Simulation summary

gas-phase negative ion formation via e⁻ + BF₂I → BFI + F⁻ / PBE0-D3(BJ)//ωB97X-D3(BJ) (remark: not checked against measurements) / thermodynamic threshold energy at 0 K 3.70 eV
amorphous 1:1:4 indium-gallium-zinc oxide, O atom (bonded to 1 Ga and 3 Zn; to 1 Ga and 2 Zn without the defect; 3.20 Å from the defect) at interstitial H (charge +1; as a hydroxyl; nearest metals Zn at 2.4 Å, Zn at 2.4 Å, Zn at 2.5 Å, Zn at 2.7 Å and Zn at 2.8 Å) / HSE06 on r2SCAN geometries (remark: such values missed their lab check; a learned potential made the glass) / ¹⁷O quadrupolar coupling constant C_Q -3.57 MHz
an extra Co atom in amorphous Si2N2O, charge +2, mean over cells' lowest sites / DFT (r2SCAN) (remark: a learned potential made the glass; the guest binds to a flaw of the glass in some cells) / Co Bader charge 1.26 e / spin moment of the whole cell (N↑ − N↓) 3 μ_B
amorphous 3:1:2 indium-gallium-zinc oxide, Zn atom (bonded to 4 O; 3.15 Å from the defect) at interstitial H (charge -1; as a hydroxyl; nearest metals Zn at 2.4 Å, Zn at 2.4 Å, Zn at 2.6 Å, In at 2.6 Å and In at 2.7 Å) / DFT (r2SCAN) (remark: not checked against measurements; a learned potential made the glass; it may ionize in a larger cell; metals trap two of the electrons, and in HSE06 such forms are almost never as stable as charge +1; without the cell's charged background, about 0.2 eV higher per unit of positive charge; with the core hole its sign may differ) / Zn 1s binding energy shift without final-state effects, relative to the Zn average in the defect-free film -0.43 eV / Zn 1s binding energy shift without final-state effects, relative to the same atom in the absence of the defect 0.02 eV
one iridium atom on an unsupported 1H-phase WSe₂ monolayer with one selenium vacancy on the upper side, as adsorbed, incident from above, supercell with 80 atoms in the sheet / r2SCAN+rVV10 / highest occupied level relative to vacuum on the atom side -4.98 eV / E_LUMO − E_vac (atom side) -4.56 eV
gaseous FeH(CO)2, name: dicarbonylhydridoiron / ωB97M-V//ωB97X-D3(BJ) (remark: spin-contaminated) / Fe-centred 3d character of the orbital holding the additional electron in the structurally relaxed anion 80 % / C-centred 2p character of the orbital holding the additional electron in the structurally relaxed anion 12 % / O-centred 2p character of the orbital holding the additional electron in the structurally relaxed anion 8 % / root-mean-square (RMS) radius of the orbital occupied by the extra electron in the geometry-optimized anion 1.3 Å
gaseous In(NMe2)(OH)2 / PBE0-D3(BJ) / distance from the central In to the ligand N atom 1.988 Å / distance from the central In to the ligand O atom 1.986 Å / intrinsic atomic orbital (IAO) charge of the central In atom 1.29 e / central-atom In charge from Bader charge analysis 1.76 e
an isolated pair of neutral Be and Ta atoms, lowest electronic state found, the interaction energy over the bare nuclei's repulsion / scalar-relativistic r2SCAN (remark: not checked against measurements; lacks spin-orbit coupling, which matters here) / Coulomb screening function at an internuclear distance of 2.2 Å -0.000760
am-InGaZnO₄, O atom (bonded to 2 In and 2 Zn; 3.55 Å from the defect) at an O vacancy holding two H (charge +2; as one H on metal and a hydroxyl; the missing O was bonded to 3 In and 1 Zn; nearest metals In at 2.0 Å, In at 2.3 Å, In at 2.4 Å, Zn at 2.4 Å and Zn at 3.0 Å) / DFT (r2SCAN) (remark: such values missed their lab check; a learned potential made the glass) / ¹⁷O quadrupolar coupling constant C_Q 1.47 MHz / asymmetry η_Q of the quadrupole coupling tensor 0.47
interstitial H in non-crystalline Ga-Zn oxide of metal ratio Ga:Zn = 1:5, model 7 (150 atoms/cell) / HSE06 (relaxed in HSE06) (remark: a learned potential made the glass; the activation energy is too high, to judge by measurements) / long-range diffusion barrier relative to the most stable site, q = +1 1.41 eV
surface decomposition of CH₃C* to CH₂C* + H* on the Al termination of θ-CuAl₂(001) / optB88-vdW//rev-vdW-DF2 (remark: not checked against measurements) / reaction energy for separately adsorbed reactants and products 0.67 eV
(010) surface of fluorinated β-Ga₂O₃, 11.6 F atoms/nm², reaction Ga* + 3 F* + HI(g) → Ga vacancy + GaF2I(g) + HF(g) at a top Ga atom (originally bonded to 3 F and 2 O), 1.37 nm² surface cell / r2SCAN+rVV10 (remark: this method missed its lab check on which materials etch; the surface is metastable, as it has a lower form) / overall reaction energy, normalised to the number of atoms removed 4.33 eV